First-principles data

| Compound | Symmetry | Method | Energy of formation [eV/atom] | observed |
|---|---|---|---|---|
| Zr2SnGeSbTe | P4mm | r2SCAN | -0.70 | - |
| RaHfSe3 | Pnma | r²SCAN+rVV10 | -1.89 | - |
| Hf3SnO2(AsO4)4 | Cm | r2SCAN | -2.24 | - |
| NiAl4GeO9 | P-1 | r²SCAN+U | -2.79 | - |
| Sr2HgGe3(PO4)6 | C2/m | r²SCANh | -2.35 | - |
| TiGa23Al8Sb32 | Cmm2 | r²SCAN+rVV10 | -0.20 | - |
| CsNdTe2 | P6_3/mmc | vdW-DF-cx | -1.40 | - |
| Fe3Pd4 | C2/m | r2SCAN | -0.11 | - |
| Ti15Ga5Sn4 | I4/mcm | r2SCAN | -0.47 | - |
| PO2 | Pnma | HSE06+D3 | -1.93 | - |
| KAu4In2 | I4/mmm | r2SCAN | -0.26 | - |
| tetragonal scheelite BiVO4 | - | HSE06 | -1.95 | - |
| Al2GeSe | Pna2_1 | HSE06 | -0.42 | - |
| NaZr2N2Cl2 | R-3m | r2SCAN | -1.89 | - |
| CsBaF3 | Pnma | r2SCAN | -3.60 | - |
| CaAu3Si | P4/nmm | r2SCAN | -0.55 | - |
| ordered In0.5Al0.5O | Pna2_1 | HSE06 | -2.10 | - |
| LaTa2Ru3 | I4/mmm | r2SCAN | -0.38 | - |
| RbKSbOF5 | Cm | r²SCAN+rVV10 | -2.68 | - |
| AgTa4S8 | P3m1 | r2SCAN | -1.03 | - |
| Zn3(BO3)2 | R-3c | HSE06 | -1.94 | - |
| Ba2Cu2HfTe5 | C2/m | r2SCAN | -1.14 | - |
| Ni3SnAs | Pnma | r2SCAN | -0.22 | - |
| CuZn4S4Cl | P2_13 | r2SCAN | -0.88 | - |
| TlYSe2 | I4/mcm | HSE06+D3 | -1.33 | - |
| BaIr2P2 | C2/c | r2SCAN | -1.01 | - |
| ZnSnP2 | C2 | r2SCAN | -0.26 | ZnSnP2 (I-42d): formation enthalpy -86.6 kJ/mol |
| BeGaAsTe | R3m | r²SCAN+rVV10 | -0.43 | - |
| NaNbN2 | R-3m | HSE06 | -0.84 | - |
| MgTi3N4 | Cmmm | r2SCAN | -1.77 | - |
| Ti3C2N | P-3m1 | r2SCAN | -1.34 | - |
| In16Ga15Si2P31 | Pm | r²SCANh | -0.41 | - |